Calculations on Br/graphene (single atom, free-standing sheet, C₆-ring vacancy with its 6 edge atoms replaced by N) with RPBE-D3(0) on r²SCAN+rVV10 geometries (remark: r2SCAN+rVV10 missed the one such barrier measured; may not be converged; the atom probably desorbs more easily than it passes; partly strain, at r2SCAN+rVV10's lattice constant) yield a sheet-crossing barrier E_b referenced to the landing site of 0.73 eV.
With RPBE on r²SCAN+rVV10 geometries, we obtain for one Zn adatom on free-standing monolayer 1H-MoS₂ with one Mo replaced by Nb (remark: not checked against measurements) an out-of-plane migration barrier through the layer from the landing site of 5.54 eV.
With RPBE on r²SCAN+rVV10 geometries, we obtain for Zn single atom on pristine GaS monolayer, free-standing (remark: not checked against measurements) an out-of-plane migration barrier through the layer from the landing site of 2.56 eV.
Calculations on single-atom Ag on a free-standing graphene monolayer with a C divacancy with HSE06+rVV10 on r²SCAN+rVV10 geometries (remark: not checked against measurements; a trap on the path costs more to leave; leaving the opening costs more) yield an out-of-plane migration barrier through the layer from the landing site of 0.32 eV.
Calculations on individual Sn atom on a free-standing 1H-WSe₂ monolayer in which O occupies one Se site of the upper Se plane with HSE06+rVV10 on r²SCAN+rVV10 geometries (remark: not checked against measurements; assumes that the spin changes freely) yield an E_b(top→bottom) through the sheet, referenced to the landing site of 4.60 eV and a bottom-to-top penetration barrier (E_b) from the as-landed adsorbed state of 4.34 eV.
With r²SCAN+rVV10, we obtain for one Sr atom on free-standing monolayer 1H-MoS2 with two S vacancies, one in each face and as close as they can be (remark: not checked against measurements) an out-of-plane migration barrier through the layer from the landing site of 6.99 eV.
With HSE06+rVV10 on r²SCAN+rVV10 geometries, we obtain for lone rhenium atom on a free-standing one-layer h-BN membrane with a 21.8° pentagon/heptagon tilt grain boundary of the B-B bonded type (remark: not checked against measurements; assumes that the spin changes freely) an E_b(top→bottom) through the sheet, referenced to the landing site of 2.10 eV and a bottom-to-top penetration barrier (E_b) from the as-landed adsorbed state of 1.38 eV.
With RPBE on r²SCAN+rVV10 geometries, we obtain for one V atom on a free-standing pristine WS₂ monolayer with the trigonal prismatic 1H structure (remark: not checked against measurements; assumes that the spin changes freely) an out-of-plane migration barrier through the layer from the landing site of 3.17 eV.
Calculations on Pb single atom on freestanding graphene with a one-hexagon pore whose 6 edge atoms are singly passivated by H with r²SCAN+rVV10 (remark: not checked against measurements) yield an out-of-plane migration barrier through the layer from the landing site of 1.92 eV.
With RPBE on rev-vdW-DF2 geometries, we obtain for one Sr atom on free-standing pristine monolayer 1H-NbS2 (remark: not checked against measurements) an out-of-plane migration barrier through the layer from the landing site of 6.09 eV.
Calculations on one Cd atom on free-standing monolayer h-BN with a six-atom hole (one ring) whose 6 rim atoms each carry one H with rev-vdW-DF2 on r²SCAN+rVV10 geometries (remark: not checked against measurements) yield an out-of-plane migration barrier through the layer from the landing site of 1.89 eV.
With HSE06+rVV10 on r²SCAN+rVV10 geometries, we obtain for Cu adatom on a free-standing 1H-WS₂ monolayer containing a single top-layer S vacancy (remark: not checked against measurements) an E_b(top→bottom) through the sheet, referenced to the landing site of 5.76 eV and a bottom-to-top penetration barrier (E_b) from the as-landed adsorbed state of 4.49 eV.
Calculations on one Pb atom on free-standing monolayer 1H-MoS2 with two S vacancies, one in each face and as close as they can be with r²SCAN+rVV10 (remark: not checked against measurements) yield an out-of-plane migration barrier through the layer from the landing site of 4.55 eV.
Calculations on lone antimony atom on a free-standing one-layer 1H-WSe₂ membrane with a top-side Se vacancy dimer with RPBE on r²SCAN+rVV10 geometries (remark: not checked against measurements) yield an E_b(top→bottom) through the sheet, referenced to the landing site of 5.58 eV and a bottom-to-top penetration barrier (E_b) from the as-landed adsorbed state of 3.08 eV.
Calculations on one nickel atom on free-standing monolayer 1H-WS₂ with one tungsten vacancy with RPBE on r²SCAN+rVV10 geometries (remark: not checked against measurements; leaving the opening costs more) yield an out-of-plane migration barrier through the layer from the landing site of 0.09 eV.
Calculations on lone ruthenium atom on a free-standing one-layer 1T-PtSe₂ membrane with two Se vacancies, one in each face and as near each other as possible with rev-vdW-DF2 on r²SCAN+rVV10 geometries (remark: not checked against measurements; leaving the opening costs more) yield an out-of-plane migration barrier through the layer from the landing site of 0.92 eV.
With RPBE on r²SCAN+rVV10 geometries, we obtain for one Ti atom on free-standing monolayer 1H-MoS2 with Nb in place of one Mo (remark: not checked against measurements; assumes that the spin changes freely) an out-of-plane migration barrier through the layer from the landing site of 3.40 eV.
Calculations on one Ag atom on free-standing monolayer h-BN with a single N vacancy with RPBE on r²SCAN+rVV10 geometries (remark: not checked against measurements) yield an E_b(top→bottom) through the sheet, referenced to the landing site of 3.63 eV and a bottom-to-top penetration barrier (E_b) from the as-landed adsorbed state of 3.62 eV.
Calculations on one Ag atom on free-standing monolayer 1T-TiS2 with two S vacancies, one in each face and as close as they can be with r²SCAN+rVV10 (remark: not checked against measurements; the empty opening is metastable) yield an out-of-plane migration barrier through the layer from the landing site of 1.20 eV.
With RPBE on r²SCAN+rVV10 geometries, we obtain for Ag single atom on pristine GaS monolayer, free-standing (remark: not checked against measurements) an out-of-plane migration barrier through the layer from the landing site of 1.66 eV.
Calculations on one Fe atom on suspended single-layer 1H-WS₂ with two vertically aligned S vacancies, one per face with HSE06+rVV10 on r²SCAN+rVV10 geometries (remark: not checked against measurements) yield an out-of-plane migration barrier through the layer from the landing site of 3.87 eV.
With r²SCAN+rVV10, we obtain for a free-standing h-BN monolayer with one B vacancy and one Br atom on its surface (remark: r2SCAN+rVV10 missed the one such barrier measured; the atom probably desorbs more easily than it passes) a sheet-crossing barrier E_b referenced to the landing site of 2.61 eV.
Calculations on Na adatom on free-standing graphene with a divacancy having 4 edge C atoms substituted by N with RPBE on r²SCAN+rVV10 geometries (remark: not checked against measurements; leaving the opening costs more) yield an out-of-plane migration barrier through the layer from the landing site of 1.12 eV.
With RPBE on r²SCAN+rVV10 geometries, we obtain for single Sr adatom on a free-standing pristine hexagonal SiO₂ bilayer (remark: not checked against measurements) an out-of-plane migration barrier through the layer from the landing site of 2.05 eV.
Calculations on a single Hf adatom on suspended graphene containing a triple vacancy with RPBE on r²SCAN+rVV10 geometries (remark: not checked against measurements; leaving the opening costs more) yield an out-of-plane migration barrier through the layer from the landing site of 0.09 eV.
With rev-vdW-DF2 on r²SCAN+rVV10 geometries, we obtain for single Ni atom on free-standing graphene with a C monovacancy (remark: not checked against measurements; leaving the opening costs more) an out-of-plane migration barrier through the layer from the landing site of 1.93 eV.
With r²SCAN+rVV10, we obtain for one Mg atom on free-standing pristine monolayer 1T-PtSe2 (remark: not checked against measurements; may not be converged; a trap on the path costs more to leave) an out-of-plane migration barrier through the layer from the landing site of 1.00 eV.
Calculations on one Cr atom on a free-standing pristine MoS₂ monolayer with the trigonal prismatic 1H structure with r²SCAN+rVV10 (remark: not checked against measurements; assumes that the spin changes freely) yield an out-of-plane migration barrier through the layer from the landing site of 3.08 eV.
Calculations on lone Ta adatom on a suspended 1T-PtSe₂ sheet, one layer thick, with a single Pt vacancy with RPBE on r²SCAN+rVV10 geometries (remark: not checked against measurements; may not be converged; the atom pulls one of the sheet's from its place; from below, a trap on the path costs more to leave) yield an E_b(top→bottom) through the sheet, referenced to the landing site of 3.53 eV and a bottom-to-top penetration barrier (E_b) from the as-landed adsorbed state of 1.08 eV.
With RPBE-D3(0) on r²SCAN+rVV10 geometries, we obtain for a free-standing h-BN monolayer with one B vacancy and one F atom on its surface (remark: r2SCAN+rVV10 missed the one such barrier measured; only between two bound sites, not for getting free; leaving the opening costs more; partly strain, at r2SCAN+rVV10's lattice constant) a sheet-crossing barrier E_b referenced to the landing site of 1.07 eV.
Calculations on one Zn atom on free-standing pristine monolayer 1H-WSe2 with r²SCAN+rVV10 (remark: not checked against measurements) yield an out-of-plane migration barrier through the layer from the landing site of 4.05 eV.
Calculations on one W atom on suspended single-layer 1H-WS₂ with two adjacent S2 double vacancies, each an empty column with RPBE on r²SCAN+rVV10 geometries (remark: not checked against measurements; leaving the opening costs more) yield an out-of-plane migration barrier through the layer from the landing site of 2.23 eV.